Simulation summary

We ran r²SCAN on Be on Al's site in amorphous Al2O3 (mean over sites, Fermi level at the valence band's top, against hcp Be and fcc Al) (remark: the same calculation in HSE06 failed its lab check; a learned potential made the glass) and found that its formation energy in charge state 0 is 3.23 eV and its formation energy in charge state -1 is 3.50 eV.

We ran r²SCAN on a carbon substitutional on silicon (C_Si) in amorphous O0.6364La0.1818Si0.1818 (site average, E_F − E_V = 0, elemental references: C (graphite), Si) (remark: the same calculation in HSE06 failed its lab check; a learned potential made the glass) and found that its formation energy in charge state +1 is 4.66 eV, its formation energy in charge state 0 is 4.99 eV, its formation energy in charge state -1 is 9.04 eV and its formation energy in charge state -2 is 11.43 eV.

We ran r²SCAN on a lanthanum substitutional on indium (La_In) in amorphous O0.5714In0.1429Ga0.1429Zn0.1429 (mean over sites, Fermi level at the valence band's top, against double hcp La and tetragonal In) (remark: the same calculation in HSE06 failed its lab check; a learned potential made the glass) and found that its formation energy in charge state +1 is -4.60 eV and its formation energy in charge state 0 is -4.76 eV.

When O on N's site in amorphous Hf2Si2O5N2 (mean over sites, Fermi level at the valence band's top, against O2 molecules and N2 molecules) is calculated with HSE (remark: this method failed its lab check in oxides; a learned potential made the glass), the formation energy in charge state +1 is -5.07 eV and the formation energy in charge state -1 is 2.14 eV.

We ran r²SCAN on Fe on Ti's site in amorphous TiO2 (mean over sites, Fermi level at the valence band's top, against bcc Fe and ω-Ti) (remark: the same calculation in HSE06 failed its lab check; a learned potential made the glass) and found that its formation energy in charge state +1 is 5.57 eV, its formation energy in charge state 0 is 6.17 eV, its formation energy in charge state -1 is 7.21 eV, its formation energy in charge state -2 is 9.81 eV and its formation energy in charge state -3 is 12.84 eV.

We ran r²SCAN on interstitial aluminum (Al_i) in amorphous Al0.5N0.5 (site average, E_F = E_v, relative to fcc Al metal) (remark: the same calculation in HSE06 failed its lab check in oxides; a learned potential made the glass) and found that its formation energy in charge state +3 is -2.67 eV, its formation energy in charge state +2 is -1.15 eV and its formation energy in charge state +1 is 0.32 eV.

We ran r²SCAN on B on Si's site in amorphous Si4O5N2 (mean over sites, Fermi level at the valence band's top, against α-rhombohedral B and Si) (remark: the same calculation in HSE06 failed its lab check in oxides; a learned potential made the glass) and found that its formation energy in charge state 0 is 2.24 eV and its formation energy in charge state -1 is 3.22 eV.

When a magnesium substitutional on indium (Mg_In) in amorphous O0.6In0.4 (site-averaged, E_F at VBM, referenced to hcp Mg and tetragonal In) is calculated with r²SCAN (remark: the same calculation in HSE06 failed its lab check; a learned potential made the glass), the formation energy in charge state 0 is -0.48 eV and the formation energy in charge state -1 is -0.26 eV.

When a fluorine substitutional on oxygen (F_O) in amorphous O0.6Sr0.2Ti0.2 (site-averaged, electron reservoir at the VBM and atomic reservoirs of F2 and O2 molecules) is calculated with r²SCAN (remark: the same calculation in HSE06 failed its lab check; a learned potential made the glass), the formation energy in charge state +1 is -2.91 eV, the formation energy in charge state 0 is 0.32 eV and the formation energy in charge state -1 is 3.68 eV.

We ran r²SCAN on a gallium substitutional on silicon (Ga_Si) in amorphous O0.6667Si0.3333 (mean over defect sites, Fermi level at the valence band maximum, referenced to elemental Si and alpha-phase Ga) (remark: the same calculation in HSE06 failed its lab check; a learned potential made the glass) and found that its formation energy in charge state 0 is 6.01 eV, its formation energy in charge state -1 is 6.99 eV and its formation energy in charge state -2 is 14.75 eV.

When a sulfur substitutional on oxygen (S_O) in amorphous O0.6667Hf0.1667Si0.1667 (average over sites, Fermi level at the valence band maximum, referenced to orthorhombic S8 and the O2 molecule) is calculated with r²SCAN (remark: the same calculation in HSE06 failed its lab check; a learned potential made the glass), the formation energy in charge state +2 is 1.71 eV, the formation energy in charge state +1 is 3.18 eV, the formation energy in charge state 0 is 3.76 eV and the formation energy in charge state -1 is 8.43 eV.

When a niobium substitutional on tin (Nb_Sn) in amorphous O0.6667Sn0.3333 (site-averaged, E_F at VBM, chemical potentials referenced to bcc Nb and gray Sn) is calculated with r²SCAN (remark: the same calculation in HSE06 failed its lab check; a learned potential made the glass), the formation energy in charge state +1 is -5.73 eV.